DFT results

Calculations on rhombohedral Sn4Cu2In (space group #166) with GGA-PBEsol yield a volume of 22.5 Å³ per atom. With mTASK, we obtain for RbYSeTe (space group R3m) a hole eff. mass (directional harmonic avg.) of 0.546 m_e.